Simulation summary

first TS of the aqueous Ga(OH)2(H2O)-NHGa(OH)2(H2O) + H2SO4 reaction (Ga-N bond breaking, cluster model of GaN), 3 further explicit waters, etchant at 1 mol/L, its parts already together, a path on which the metal first binds the new group; at this point: Ga-O forms; ωB97M-V/SMD//B3LYP-D4; WBI(Ga–N_leaving) 0.55; central Ga atomic charge (IAO) 1.34 e; IAO atomic charge on the departing N atom -0.94 e; Wiberg index for the partially formed Ga-O bond 0.12
beta-Ga2O3 [C2/m], interstitial C, charge +1, spin 1/2, about C1 symmetry, nucleus: Ga with 3 O at 1.82 to 1.86 Å and 1 C at 1.89 Å, 1.89 Å from the atom with the most spin; PBEsol on HSE06 geometries (remark: this charge is never the stable one; the isotropic part lacks core polarization); ⁶⁹Ga isotropic hyperfine coupling -64.5 MHz; b(⁶⁹Ga) (axial hf term, A∥ = a + 2b) 12.3 MHz
SiC [P63mc], O occupying the C lattice site at a (4,4)-type quadruple Shockley fault lying in the (0001) plane, polytype 4H, Zhdanov numbers along the outward normal of the Si face, net charge 0; r²SCAN (VASP) (remark: not checked against measurements; a lower structure may be missing); stacking-fault segregation energy (site closest to the fault plane, bulk k-site reference, negative if favorable) 0.058 eV; segregation energy at the most favorable site near the fault (relative to the bulk cubic site, negative if bound) -0.269 eV
gaseous (SiCl3)2O, name: hexachlorodisiloxane; binary-encounter-Bethe (BEB) theory on G0W0 levels//ωB97X-D3(BJ) (remark: this method missed its lab check); peak electron-impact total ionization cross section (TICS) 25.5 Å²
CH3OH on Al/Ru-terminated RuAl(110); detailed balance with unit sticking on r²SCAN+rVV10//rev-vdW-DF2 (remark: the same calculation in rev-vdW-DF2 missed its lab check on binding energies; the slab's lower magnetic state isn't used); log10(k_des/s⁻¹) at 200 °C 8.0; log10(k_des/s⁻¹) at 300 °C 9.3; log10(k_des/s⁻¹) at 400 °C 10.2
self-trapped holes (a peroxide at charge +2) in amorphous InGaZnO4 of low density (5.53 g/cm³), Fermi level set to the conduction-band minimum, against the perfect film; HSE06 hybrid DFT (remark: a learned potential made the glass; not checked against measurements, and a related check on crystals missed); σ(E_form) across sites, E_F = E_VBM, charge +2 0.47 eV
vacant Si site near the interface between a pseudomorphic Si0.5Ge0.5 layer and its Si(001) substrate, 7.5 Å on the Si side of interface 1, site bonded to 4 Si atoms; HSE06 hybrid DFT (remark: one site in one model; this method missed its lab check; includes rebonding); vertical transition level relative to the valence band maximum of Si0.5Ge0.5, q = -1 → -2 0.73 eV; structural relaxation energy after vertical charging, q = -1 to q = -2 0.36 eV; vertical transition level relative to the valence band maximum of Si0.5Ge0.5, q = -2 → -1 0.19 eV; structural relaxation energy after vertical charging, q = -2 to q = -1 0.18 eV; configuration coordinate displacement ΔQ for the -1/-2 transition 6.0 amu^½ Å
the reaction Rh(CH2CHCH2)(CH2CHCH)* → Rh(CH2CHCH2)* + CH2CHCH* on Al/Rh-terminated RhAl(110) precovered with 11.9 Al per nm², 1.01 nm² cell; r²SCAN+rVV10//rev-vdW-DF2 (remark: the same calculation in rev-vdW-DF2 missed its lab check on clean surfaces' barriers; DFT didn't follow the whole path); activation energy from the adsorbed reactant 0.34 eV; E_a,rev (from separately adsorbed products) 1.84 eV
SiCl4 on Si-terminated tetragonal MoSi2(112) with 4.0 PF3 nm⁻² preadsorbed, slab cell with a surface area of 1.24 nm²; optB88-vdW//rev-vdW-DF2 (remark: the same calculation in rev-vdW-DF2 missed its lab check on clean surfaces; the surface itself rearranges; the layer rearranges into a lower form than its reference; an adsorbed state may be short-lived; the layer has a lower arrangement that the search missed; the search may have missed a lower arrangement of the layer); adsorption energy ΔE_ads (exothermic negative) -0.51 eV; shift in adsorption energy vs. the clean surface (positive if weaker) 0.01 eV
β-Si3N4(0001) with 6.0 NH2 and 6.0 NH per nm², band of the N-H stretch of weakly hydrogen-bonded NH bonded to two Si (3 modes per cell) at the reacting site before the step N-H* + HfBr4 → N-HfBr3* + HBr, 1.5 nm² cell; r²SCAN+rVV10 (remark: such values missed their lab check in r2SCAN+rVV10; rough for a hydrogen-bonded group); anharmonic vibrational frequency in the Morse approximation 3222 cm^-1
monoclinic HfO2 [P21/c], S on O's site next to Sr on Hf's site, in its lowest form at each charge; HSE06 hybrid DFT (remark: not checked against measurements); algebraically smallest eigenvalue of P_ij, the elastic dipole tensor, in the -2 charge state with E_F at the valence-band edge (positive if the crystal expands) 8.9 eV; P_2 (principal elastic dipole components ordered P_1 ≤ P_2 ≤ P_3, positive = expansive), q = -2, E_F = E_VBM 29.3 eV; largest eigenvalue of the defect force-dipole tensor at charge -2, with the Fermi level at the valence band edge (positive when the defect expands the lattice) 40.7 eV
a single Pt adatom on Si(100)-(2×1), with one Cl on each dimer atom; rev-vdW-DF2 (remark: the same calculation in r2SCAN+rVV10 missed its lab check on barriers; the adatom is metastable, as it's lower once it enters or rearranges the surface; it may sink or react before it hops); lowest hopping diffusion barrier 0.379 eV; surface migration energy by the hopping mechanism, second easiest direction 0.954 eV
amorphous In-Ga-Zn-O (In:Ga:Zn = 5:1:6), Ga atom (bonded to 4 O; 3.09 Å from the defect) at interstitial H (charge -1; as a hydroxyl; nearest metals Zn at 2.4 Å, Zn at 2.4 Å, In at 2.6 Å, In at 2.7 Å and Ga at 3.1 Å); LAK on r²SCAN geometries (remark: such values missed their lab check; a learned potential made the glass; it may ionize in a larger cell; metals trap two of the electrons, and in HSE06 such forms are almost never as stable as charge +1); gallium-71 quadrupolar coupling C_Q 20.8 MHz
H-covered AlN(0001)-2×2 with N adatoms, neutral As atom on N's site, A_cell = 1.00 nm²; rev-vdW-DF2//r²SCAN+rVV10 (remark: r2SCAN+rVV10 missed its lab check; includes a rearrangement of the surface); segregation energy from the sixth atomic layer to an adatom's place (negative if favourable) -4.33 eV; segregation energy from the sixth atomic layer to the second atomic layer (negative if favourable) -4.44 eV; segregation energy from the sixth atomic layer to the fourth atomic layer (negative if favourable) -0.39 eV
a-InGaO (In:Ga = 2:1), O atom (neighbours Ga at 1.86 Å (which has 4 O), Ga at 1.89 Å (6 O), In at 2.17 Å (6 O)), quenched sample no. 8, free of defects; r²SCAN ΔSCF (remark: not checked against measurements; a learned potential made the glass); O 1s core-level binding energy shift relative to the O average in the defect-free film 0.25 eV
NbSi2 [P6222], La migration by the vacancy mechanism, on Si's site, paired with a vacancy of Si, rich limits set by the pure elements or spontaneous vacancies, ignoring other compounds; optB86b-vdW on r²SCAN geometries (remark: the same calculation in r2SCAN missed its lab check; diffusion in real samples may be far faster); activation energy of diffusion with equilibrium vacancies, Nb-rich 1.47 eV; activation energy of diffusion with equilibrium vacancies, Si-rich 2.27 eV
SiH3SiH2 adsorbed on Si-terminated IrSi(011) (b < a < c) precovered with 8.9 Cl nm⁻², slab cell with a surface area of 1.57 nm²; optB88-vdW//rev-vdW-DF2 (remark: the same calculation in rev-vdW-DF2 missed its lab check on clean surfaces; an adsorbate has partly split); shift in adsorption energy vs. the clean surface (positive if weaker) 0.83 eV
one Cl atom on free-standing graphene with a single C vacancy whose 3 rim atoms are replaced by N; HSE06-D3(BJ) on r²SCAN+rVV10 geometries (remark: r2SCAN+rVV10 missed the one such barrier measured; bonds of the sheet break open; the atom probably desorbs more easily than it passes; partly strain, at r2SCAN+rVV10's lattice constant); activation energy for crossing the sheet from the site where it lands 5.79 eV
wurtzite GaN, defect pair of a substitutional As impurity at the N site and a substitutional P impurity at the N site, charge +1, C1 symmetry, local vibrational mode: the 2nd highest of 3, in a phonon gap; r2SCAN meta-GGA (remark: its lab check passed, but had no case like this); mode frequency (harmonic) 469 cm^-1
W_Ti-doped TiO2 anatase (I41/amd) at 6.25% Ti-site occupancy (1.8×10^21 cm^-3), neutral dopants on a regular lattice, r2SCAN cell of the dopant-free crystal, SOC off; TASK on r²SCAN geometries (remark: not checked against measurements); VBM shift upon doping, with host-core alignment -0.169 eV; Bloch character retained by the valence band edge 98 %; W-projected weight of the valence-band edge 0.2 %; spin splitting at the top of the valence band (E_minority − E_majority) -0.005 eV; E_C(doped) − E_C(undoped) with the host cores aligned -0.145 eV; retained spectral weight at the conduction band minimum (CBM) 51 %
As_Ga point defect near the Al2O3/As-terminated GaAs(001) heterointerface, 5.2 Å into the GaAs from interface 2, lower As-terminated (001) GaAs surface against Al2O3, 4 As nearest neighbours; HSE06 hybrid DFT (remark: one site in one model; this method missed its lab check); disproportionation energy U_eff for 2 D^q → D^(q+1) + D^(q−1), q = +1 0.31 eV
capacitor stack at 0 V (film: wurtzite Ga0.67Sc0.33N (0001), both electrodes: W-terminated WN (0001)), 8 cation planes thick, ordered alloy with zigzag chains of the rarer cation, NiAs-type WN strained to fit the film, single domain, planes counted from the interface that the polarization points away from; r²SCAN+rVV10 (remark: not checked against measurements; an interface reacted); average cation Bader charge in cation layer 1 1.02 e; average cation Bader charge in cation layer 2 1.66 e; average cation Bader charge in cation layer 3 1.70 e; average cation Bader charge in cation layer 4 1.70 e; average cation Bader charge in cation layer 5 1.70 e; average cation Bader charge in cation layer 6 1.70 e
reaction MoHCp2Cl* → MoCp2Cl* + H* on Mo(110); harmonic transition-state theory on rev-vdW-DF2 (remark: this method missed its lab check on barriers; an adsorbate's ring lies on the surface, and has nearly left its metal); log10 of the forward rate constant in s⁻¹ at 200 °C 11.3; log10 of the forward rate constant in s⁻¹ at 300 °C 11.7; log10 of the forward rate constant in s⁻¹ at 400 °C 11.9; log10 of the site-normalized backward rate constant in s⁻¹ at unit coverages, 300 °C 11.6
layered hexagonal (held flat) GaN with Be on 16.7% of the cation sites and Ge on 16.7% of the cation sites, stress-free, one quasi-random Ga32Be8Ge8N48 cell; DFT (PBEsol) (remark: not checked against measurements); energy difference from the wurtzite phase, E − E_wurtzite 444.7 meV per formula unit
α-cristobalite SiO2(101) surface with 4.9 single silanol groups per nm², band of the O-H stretch of weakly hydrogen-bonded OH bonded to Hf and Si (one mode per cell) at the reacting site after the step O-HfCl3* + H2Se → O-HfCl2(SeH)* + HCl (earlier: HfCl4 binds at O-H and loses Cl as HCl), 1.6 nm² per periodic cell; DFT (PBEsol) (remark: not checked against measurements; the product may have lower forms); out-of-plane IR intensity per cell 7.0 km/mol
aqueous conversion of [Co(C5H7NO4)(H2O)3] (octahedral, quartet, ligand bound by 1 amine N and 2 carboxyl O) to [Co(C5H7NO4)(H2O)4] (octahedral, quartet, ligand bound by 1 amine N and 1 carboxyl O), balanced by liquid water; ligand, in any protonation state: L-glutamate; ωB97M-V/SMD//B3LYP-D4 with no outer waters (remark: not checked against measurements); ΔG° at 25 °C 29.4 kJ/mol
ZrO2 with the monoclinic P21/c crystal structure, epitaxially strained to the (101) plane of the polar phase at +2% biaxial strain, in its own lowest-energy orientation; HSE06 on r²SCAN+rVV10 geometries (remark: not checked against measurements); energy relative to the polar orthorhombic Pca2_1 film 7.5 meV per formula unit
clean W(110) + 7.1 Cl/nm², recoil ejection of WCl from the surface, kick along the outward normal to the entire WCl group with the ligands it shares with neighbours, 10 W–W, 1 W–Cl and 2 Cl–W surface bonds, W 1.93 Å beneath the top atom, cell area 0.85 nm², 0 K; RPBE on r²SCAN geometries (remark: the same calculation in r2SCAN missed its lab check on differences between elements' cohesive energies); ΔE for removal of neutral WCl to infinity (all atoms frozen) 9.16 eV
a-GaZnO (Ga:Zn = 1:2), Zn atom (bonded to 4 O; 3.43 Å from the defect) at an O vacancy holding one H (charge +1; as H on metal; the missing O was bonded to 1 Ga and 3 Zn; nearest metals Ga at 1.8 Å, Zn at 2.0 Å, Zn at 2.3 Å, Zn at 3.1 Å and Ga at 3.4 Å); LAK on r²SCAN geometries (remark: such values missed their lab check; a learned potential made the glass; includes a lasting rearrangement of the glass); zinc-67 quadrupolar coupling C_Q 21.1 MHz
aqueous species Pd(SO4)(OH)(H2O)2⁻, square planar, singlet, ligand bound by 1 sulfuryl O; ligand, in any protonation state: sulfate; B3LYP-D4/C-PCM with 12 explicit outer waters; mean Pd–O(sulfuryl) bond length 2.038 Å; mean Pd–O(hydroxo) distance 1.987 Å; average Pd–OH₂ bond length 2.075 Å; total number of HBs donated to the outer solvating waters 4; number of solute–outer water hydrogen bonds with the solute as acceptor 9
hafnon (HfSiO4), substitutional Sb impurity at the Hf site, M_tot = 0 μ_B at q = +1, M_tot = 1 μ_B at q = 0; HSE06 hybrid DFT (remark: one charge is never the lowest (negative U)); (+/0) CTL above the VBM 3.28 eV; (+/0) CTL below the CBM 3.97 eV
Ge(100)-(2×1), with one OH and one H on each dimer, and every OH on the same side of the row, band of the Hf-N stretch of N bonded to two C and Hf (mixed with the rock of CH3 bonded to N; symmetric N-C stretch of CH3 bonded to N; 2 modes per cell) at the reacting site after the step O-H* + Hf(NMe2)4 → O-Hf(NMe2)3* + HNMe2, 1.3 nm² cell; r²SCAN+rVV10 (remark: not checked against measurements; the product may have lower forms); out-of-plane IR intensity per cell 16 km/mol